Computed values

| Crystal | Symmetry | Theory | net magnetization [Bohr magnetons per atom] |
|---|---|---|---|
| monoclinic Sr2Ca2CoFe3O12 | Pm | r2SCAN+U | 0.75 |
| C6H2Cl4InN2S4 | Cmcm | r2SCAN+rVV10 | 0.00 |
| tetragonal Ba2CuAmO6 | I4/m | r2SCAN+U | 0.00 |
| trigonal Ba2CuTaS6 | P-3m1 | DFT (r2SCAN) | 0.00 |
| orthorhombic CaVSi4O11 | Pna21 | r2SCAN+U | 0.00 |
| tetragonal Fe6GaAl | P4/mmm | DFT (r2SCAN) | 1.81 |
| monoclinic Li4RuSbO6 | C2 | DFT (r2SCAN) | 0.00 |
| trigonal CaCdCoF6 | P-31c | r2SCAN+U | 0.00 |
| Zn2Fe(PO4)2·4H2O | P21/c | r2SCAN+U | 0.16 |
| MnIrGe2 | P21 | DFT (r2SCAN) | 0.00 |
| monoclinic MnSn3(PO4)4 | Pm | r2SCAN+U | 0.00 |
| Fe4Ta2O9 | Cc | r2SCAN+U | 0.00 |
| trigonal KAgNpBr6 | P-31c | r2SCAN+rVV10 | 0.33 |
| CoNiCu | P3m1 | DFT (r2SCAN) | 0.00 |
| orthorhombic AgRuO3 | Pmmm | DFT (r2SCAN) | 0.00 |
| Mn2Pd5Ga | Pbam | DFT (r2SCAN) | 1.17 |